First-principles data

formula & symmetry & case & method & Eg (HSE06 starting point for G₀W₀) [eV] \\
\hline
rock-salt MnO & No. 225 & start: HSE06 & DFT (HSE06) & 2.89 \\
hexagonal CsNiF3 & P63/mmc & - & DFT (HSE06) & 6.21 \\
cubic RbNiF3 & - & start: HSE06 & DFT (HSE06) & 6.17 \\
PbNiO3 & R3c & start: HSE06 & DFT (HSE06) & 1.08 \\
tetragonal CrMoO4 & No. 109 & start: HSE06 & DFT (HSE06) & 1.61 \\
rhombohedral double perovskite La2NiMnO6 & - & start: HSE06 & DFT (HSE06) & 2.72 \\
cubic AgMnF3 & No. 221 & start: HSE06 & DFT (HSE06) & 1.38 \\
guyanaite (CrO(OH)) & No. 31 & - & DFT (HSE06) & 4.37 \\
orthorhombic Mn2OF3 & No. 74 & - & DFT (HSE06) & 1.37 \\